Computed values

| formula | case | method | remark | shift of the electron barrier (positive if the effective work function rises) [eV] |
|---|---|---|---|---|
| Mg on Hf's site in a stack of amorphous HfO2 between TiN(001) electrodes | 2.4 Å from the electrode's outer plane at interface 1, at a site bonded to 1 N + 5 O, 8.6×10¹³ per cm² | LAK | one site in one model; only its sign was checked against measurements | 0.28 |